First-principles data

[r2SCAN+rVV10 with HSE06 band edges] Pm-3m LaMg(100) on P-4m2 InGaSb2(001) [zincblende (100)] (remark: this method failed a lab check: a barrier's change between two metals on one substrate): electron injection barrier = -0.03 eV, hole injection barrier = 0.14 eV
[r2SCAN+rVV10 with HSE06 band edges] 2D heterostructure SnS₂/MoTe₂ (remark: unreliable, as it has next to no gap): electron barrier from MoTe₂ into SnS₂ = -1.164 eV
[r2SCAN+rVV10] PtCoO₂ (0001) on a SrAgP (0001) substrate (remark: this method failed a lab check: work of separation): ideal work of separation = 3.91 J/m²
[r2SCAN with HSE06 band edges] SiGe (110) with a ScCo overlayer (remark: this method failed its lab check): electron injection barrier = 0.38 eV, hole injection barrier = 0.66 eV